Calculated properties

MgO, Mg-site B (BMg), defect charge +1, B relaxes away from the ideal site by HSE06 (partly with r2SCAN force constants) + T-matrix (remark: not checked against measurements; the defect's scattering is probably a little low; a charged defect's resonance can depend on the cell's size) => lowest resonance frequency in phonon scattering from the phase shifts, including broad resonances 6.2 THz
ZrB2 (P6/mmm, hexagonal), Ca solute, chemical potentials bounded by the elemental phases or spontaneous vacancy formation, competing compounds not considered by optB86b-vdW on r2SCAN geometries (remark: the same calculation in r2SCAN missed its lab check; may not be converged with the cell's size; this route is in doubt) => equilibrium activation energy Q for diffusion via Zr vacancies in the Zr-rich limit, measured from its lowest-energy site 11.33 eV, equilibrium activation energy Q for diffusion via Zr vacancies in the B-rich limit, measured from its lowest-energy site 8.17 eV
YF2(H2O)-OY(OH)2(H2O) dissolved in water, before reaction begins at the bond denoted by the dash by ωB97M-V/SMD//B3LYP-D4 => bond order (Wiberg) of the Y–O linkage to the departing fragment 0.49, IAO partial charge of the central Y 1.68 e, leaving O atom charge (IAO) -0.84 e, highest occupied orbital eigenvalue ε_H -10.547 eV, ε_LUMO (orbital may be diffuse) 0.451 eV
tetragonal P42/nmc Hf0.5Zr0.5O2 with La and W substituting 6.25% and 3.12% of the cations, respectively, zero pressure, one Zr15Hf14La2WO64 SQS by r2SCAN+rVV10 => effective coordination of W atoms 4.7, average bond length l_av of W 1.864 angstrom, effective coordination of O atoms 3.2, average bond length l_av of O 2.139 angstrom
reaction W((CH3)3CN)2(N(CH3)2)2* + H* → W((CH3)3CN)2(N(CH3)2)* + HN(CH3)2* on Si-terminated tetragonal WSi2(112) by r2SCAN+rVV10//rev-vdW-DF2 (remark: this method puts whole depositions too far uphill) => energy of reaction with all species adsorbed separately -0.72 eV
gaseous RuF3Cl, name: chlorotrifluororuthenium by G0W0@ωB97X-D3(BJ)//ωB97X-D3(BJ) (remark: not checked against measurements; a ground state's spin is unsure) => ionization energy of occupied level 25, counted from the highest, degenerate levels grouped 36.6 eV
bare molybdenum (110) substrate, band of the antisymmetric Mo-O stretch of O bonded to three Mo (the higher in wavenumber of 2 such; one mode per cell) at the reacting site after the step OMe* → O* + CH3* (earlier: OMe is adsorbed alone), 1.1 nm² surface cell by rev-vdW-DF2 (remark: the product may have lower forms) => average length of the stretching bonds 2.049 angstrom
the reaction MoF6* → MoF5* + F* on Si-terminated tetragonal MoSi2(112) precovered with 6.5 Cl per nm², 1.24 nm² cell by harmonic transition-state theory on RPBE//rev-vdW-DF2 (remark: the surface itself rearranges; the layer rearranges into a higher form than its reference, and a lower one may exist; may include a further rebuilding of the surface; may be too fast, as any rise to the separated fragments isn't counted; the reactant is unbound in this method, so this means little) => log₁₀ of the forward rate constant k_f (s⁻¹) at 200 °C 10.9, log₁₀ of the forward rate constant k_f (s⁻¹) at 300 °C 11.1, log₁₀ of the forward rate constant k_f (s⁻¹) at 400 °C 11.3
HCHO adsorbed on F-precovered Ru(0001) with 11.8 F atoms per nm², supercell area of 1.02 nm² by RPBE//rev-vdW-DF2 (remark: the same calculation in rev-vdW-DF2 missed its lab check on clean surfaces) => binding energy to the surface (negative if bound) -0.43 eV, adsorption energy difference from the bare surface (positive if weaker) 0.16 eV
Si, Ga-vacancy pair (GaSi–VSi), global-minimum configuration found for each charge state by r²SCAN => algebraically smallest eigenvalue of P_ij, the elastic dipole tensor, in the 0 charge state (positive if the crystal expands) -10.4 eV, second-largest principal component of the elastic dipole tensor for charge state 0 (positive if the defect expands the lattice) -4.5 eV, maximum eigenvalue of the elastic dipole tensor P_ij for q = 0 (positive = expansive) 2.0 eV
amorphous In-Ga oxide (In:Ga = 1:1), O atom (bonded to 3 In and 1 Ga; 3.95 Å from the defect) at interstitial H (charge +1; as a hydroxyl; nearest metals Ga at 2.5 Å, In at 2.6 Å, Ga at 2.6 Å, Ga at 2.7 Å and In at 2.8 Å) by r²SCAN (remark: not checked against measurements; a learned potential made the glass; includes a lasting rearrangement of the glass; without the cell's charged background, about 0.2 eV higher per unit of positive charge; with the core hole its sign may differ) => initial-state chemical shift of the O 1s binding energy from its mean in the defect-free film 0.28 eV, initial-state O 1s core-level binding energy shift relative to the same atom in the defect-free structure 0.09 eV
H3PO4-mediated Zr–O bond scission in the ZrO2 model cluster Zr(OH)3-OZr(OH)3 in water, explicit solvation by 2 further H2O, 1 mol dm⁻³ etchant, mechanism in which the metal first coordinates the new ligand by ωB97M-V/SMD//B3LYP-D4 (remark: this method missed its lab check; includes the metal's uptake of water; the metal may hold too few waters; forms with a further bridge, which can be much lower, were left out) => ΔE_el(separated reactants → reactant complex) -149.9 kJ mol⁻¹, electronic energy of TS1 (Zr–O bond formation) relative to the isolated reactants -134.0 kJ mol⁻¹, E_el(INT1, bond intact, new non-water group on the metal) − E_el(separated reactants) -185.3 kJ mol⁻¹, electronic energy of TS2 (H transfer) relative to the separated reactants -160.0 kJ mol⁻¹, ΔE_elec (separated reactants → Int2, bond intact, new metal-bound group other than H2O) -190.3 kJ mol⁻¹, relative electronic energy of TS3 (Zr–O bond forming, separated reactants = 0) -188.1 kJ mol⁻¹
Nb4N3 (I4/mmm, tetragonal), Zn diffusion via vacancies, Nb-site substitutional–vacancy pair, vacancy also on the Nb site by RPBE on r2SCAN geometries (remark: not checked against measurements) => vacancy–solute binding energy, positive for attraction 0.23 eV
a-InGaO (In:Ga = 2:1), O atom (bonded to 2 In and 1 Ga; 2.63 Å from the defect) at an O vacancy holding one H (charge +1; as H on metal; the missing O was bonded to 4 In; nearest metals In at 2.0 Å, In at 2.3 Å, In at 2.4 Å, In at 2.5 Å and In at 3.3 Å) by r²SCAN (remark: not checked against measurements; a learned potential made the glass; includes a lasting rearrangement of the glass; without the cell's charged background, about 0.2 eV higher per unit of positive charge; with the core hole its sign may differ) => initial-state chemical shift of the O 1s binding energy from its mean in the defect-free film -0.38 eV, initial-state O 1s core-level binding energy shift relative to the same atom in the defect-free structure 0.03 eV
CH3NCH2(a) → CH3NCH(a) + H(a) on CoSi2(110)-Co/Si by RPBE//rev-vdW-DF2 => activation energy from the adsorbed reactant 0.70 eV, transition-state energy referenced to the vapor-phase reactant -0.42 eV
In-Ga-Zn oxide (amorphous, 5:1:3 metal atomic ratio), O atom (neighbours Zn at 1.87 Å (which has 4 O), In at 2.08 Å (5 O), In at 2.12 Å (5 O); 2.62 Å from the defect) at an O vacancy holding one H (charge -1; as H on metal; the missing O was bonded to 3 In and 1 Zn; nearest metals In at 2.0 Å, In at 2.0 Å, Zn at 2.3 Å, In at 2.5 Å and In at 3.7 Å) by LAK ΔSCF on r2SCAN geometries (remark: not checked against measurements; a learned potential made the glass; it may ionize in a larger cell; metals trap two of the electrons, and in HSE06 such forms are almost never as stable as charge +1; without the cell's charged background, about 0.2 eV higher per unit of positive charge) => E_B(O 1s) − ⟨E_B(O 1s, defect-free film)⟩ -0.66 eV
the reaction AlH(CH3)2* → AlH(CH3)* + CH3* on Al-terminated Al3Ti(110) precovered with 10.0 Cl per nm², 1.4 nm² cell by harmonic transition-state theory on RPBE//rev-vdW-DF2 (remark: the layer has a lower arrangement that the search missed; the surface itself rearranges; may include a further rebuilding of the surface; any barrier to entering the layer is left out; only an estimate, as no saddle converged) => log10(s_r) at 300 °C, with s_r the reactive sticking coefficient without blocking by the layer -16.4
the reaction Ti(CH3)Cl3* + H* → Ti(CH3)Cl2* + HCl* on Si/Ti-terminated C54-TiSi2(131) (axes a < b < c) by RPBE//rev-vdW-DF2 (remark: the path's real top is probably higher; probably too high; only an estimate, as no saddle converged; a reactant or product has no intact minimum) => activation energy relative to the separately adsorbed reactants 2.14 eV
Si-terminated Mo3Si(110) with 5.9 I per nm² preadsorbed plus a further adsorbed I atom, supercell area of 1.35 nm² by optB88-vdW//rev-vdW-DF2 (remark: the same calculation in rev-vdW-DF2 missed its lab check on clean surfaces) => binding energy to the surface (negative if bound) -1.27 eV, adsorption energy difference from the bare surface (positive if weaker) 1.28 eV
SiO2(101) surface in the α-cristobalite phase with a silanol number of 4.9 OH/nm² (single silanols), etch step (*O)HfF3 + HF(g) + H2O(g) → *OH + HfF4(g) + H2O(g) (HF breaking the last Hf-O back bond, with H2O as the proton's relay; once the site has reacted with 2 HF; Hf in place of the reacting Si atom; the site also has a dative bond to *OH), cell area 1.63 nm² by HSE06-D3(BJ)//r2SCAN+rVV10 (remark: r2SCAN+rVV10 missed its lab check on barriers; a barrierless path may exist; a higher saddle may lie on the way; the reference surface relaxed to a lower form; the saddle covers only a later part of the step) => ΔE‡ relative to the adsorbed reactants 0.64 eV
AlH(CH3) adsorbed on Al-terminated γ-TiAl(110) precovered with 3.7 CH3CH(CH3)O per nm², supercell area of 1.37 nm² by r2SCAN+rVV10//rev-vdW-DF2 (remark: the same calculation in rev-vdW-DF2 missed its lab check on clean surfaces; the layer rearranges into a higher form than its reference, and a lower one may exist; the search may have missed a lower arrangement of the layer; the slab's lower magnetic state isn't used) => formation energy from bulk Al and gaseous CH4 -0.88 eV, adsorption energy difference from the bare surface (positive if weaker) -0.51 eV
a-InZnO (In:Zn = 1:1), O atom (bonded to 2 In and 2 Zn; 2.57 Å from the defect) at interstitial H (charge -1; as H on metal; nearest metals In at 1.9 Å, In at 2.0 Å, In at 2.6 Å, In at 3.2 Å and In at 3.5 Å) by LAK on r2SCAN geometries (remark: such values missed their lab check; a learned potential made the glass; usually not the lowest form at this charge) => ¹⁷O quadrupole coupling C_Q (eQV_zz/h) 2.70 MHz
a-InZnO (In:Zn = 1:3), O atom (bonded to 1 In and 3 Zn; 3.66 Å from the defect) at interstitial H (charge -1; as a hydroxyl; nearest metals Zn at 2.4 Å, Zn at 2.9 Å, In at 2.9 Å, Zn at 2.9 Å and In at 3.0 Å) by HSE06 on r2SCAN geometries (remark: such values missed their lab check; a learned potential made the glass; it may ionize in a larger cell; metals trap two of the electrons, and in HSE06 such forms are almost never as stable as charge +1; includes a lasting rearrangement of the glass) => ¹⁷O quadrupole coupling C_Q (eQV_zz/h) -1.68 MHz
first intermediate in the aqueous cleavage of the Si-N bond of Si(CH3)2(NH2)-NHSiH3 (a cluster model of SiCN) by HF with H3PO4, 3 further explicit waters, etchant at 1 mol/L, its parts already together, associative path; at this point: adduct by ωB97M-V/SMD//B3LYP-D4 => bond order (Wiberg) of the Si–N linkage to the departing fragment 0.74, IAO partial charge of the central Si 1.62 e, leaving N atom charge (IAO) -1.15 e, Wiberg bond index of the newly formed Si–F bond 0.43
a-GaZnO (Ga:Zn = 1:5), Zn atom (bonded to 4 O; 3.04 Å from the defect) at an O vacancy holding one H (charge +1; as H on metal; the missing O was bonded to 1 Ga and 2 Zn; nearest metals Zn at 1.7 Å, Zn at 1.8 Å, Ga at 2.9 Å, Zn at 3.0 Å and Zn at 3.5 Å) by r²SCAN (remark: such values missed their lab check; a learned potential made the glass; the sign means little, as η is near 1) => C_Q(⁶⁷Zn) -25.2 MHz, EFG tensor asymmetry 0.92
AlN (10-10) bearing one OH on every topmost Al atom and one H on every topmost N atom, recoil ejection of NH from the surface, single 10.84 eV recoil event, entire NH fragment knocked perpendicularly away from the surface, initially held by 3 N–Al bonds with its N atom 2.25 Å lower than the highest atom, lateral cell area 0.93 nm², 0 K by r2SCAN molecular dynamics => instantaneous restoring force experienced by the NH moiety at time 4.67 fs 6.12 eV/Å, instantaneous restoring force experienced by the NH moiety at time 10.19 fs 7.85 eV/Å, instantaneous restoring force experienced by the NH moiety at time 17.66 fs 4.26 eV/Å, instantaneous restoring force experienced by the NH moiety at time 28.11 fs 1.09 eV/Å, instantaneous restoring force experienced by the NH moiety at time 42.34 fs 0.92 eV/Å, instantaneous restoring force experienced by the NH moiety at time 61.73 fs 0.76 eV/Å
scission of surface-bound RhCl(PF3)2 into surface-bound RhCl(PF3) and PF3 on Rh(211) predosed with O to 7.9 atoms/nm², supercell area of 1.78 nm² by RPBE//rev-vdW-DF2 (remark: the barrier may be far too high, as the path may not begin at the reactant's lowest pose; the layer rearranges into a higher form than its reference, and a lower one may exist) => transition-state energy referenced to the vapor-phase reactant 0.27 eV
amorphous In2O3, O atom (bonded to 3 In; to 4 In without the defect; 3.60 Å from the defect) at interstitial H (charge -1; as a hydroxyl; nearest metals In at 2.6 Å, In at 2.7 Å, In at 2.7 Å, In at 2.8 Å and In at 2.9 Å) by r²SCAN (remark: not checked against measurements; a learned potential made the glass; it may ionize in a larger cell; metals trap two of the electrons, and in HSE06 such forms are almost never as stable as charge +1; includes a lasting rearrangement of the glass; without the cell's charged background, about 0.2 eV higher per unit of positive charge; with the core hole its sign may differ) => initial-state chemical shift of the O 1s binding energy from its mean in the defect-free film -0.04 eV, initial-state O 1s core-level binding energy shift relative to the same atom in the defect-free structure -0.41 eV
Ni (Fm-3m, cubic), (3 -1 1) facet, unreconstructed (100) vicinal by r2SCAN+rVV10 on rescaled PBEsol geometries (remark: not checked against measurements) => E_vac − E_F 4.6 eV
gas-phase reaction between NbF5 and SiHCl yielding the insertion product Nb(SiHClF)F4 by PBE0-D3(BJ)//ωB97X-D3(BJ) (remark: the same calculation in ωB97M-V missed its lab check on transition metals' reaction enthalpies) => molar reaction enthalpy Δ_rH at T = 298 K -172.9 kJ mol⁻¹
zinc-blende Si0.5Ge0.5, Si-site Ni (NiSi), an ordered alloy, charge -2, spin 1, about C3v symmetry, nucleus: Ni with 4 Ge at 2.33 Å, part of the defect and with the most spin by HSE => Voronoi spin population of the atom 1.302 electrons, site-projected net spin of s character (PAW sphere) 0.006 electrons, N_p↑ − N_p↓ in the atom's PAW sphere 0.043 electrons, d-orbital spin population in the atom's PAW sphere 1.111 electrons
the aqueous equilibrium [WO2(C2O4)(OH)2]²⁻ + C2H2O4 ⇌ [WO2(C2HO4)(C2O4)(OH)]²⁻ + H2O, ligand, in any protonation state: oxalate by ωB97M-V/SMD//B3LYP-D4 with 12 explicit outer waters (remark: not checked against measurements, and ωB97M-V/SMD's mean absolute error on binding constants is 2.5 log units) => base-10 logarithm of the equilibrium constant at 25 °C 0.6, standard Gibbs free energy of reaction at 25 °C -3.3 kJ mol⁻¹